First-principles data

Calculations on V₃Pd₆Zn₂Cd in #65 with r²SCAN+SOC yield a density of states N(E) averaged over approximately E_F ± 0.4 eV of 0.669 states/eV per atom.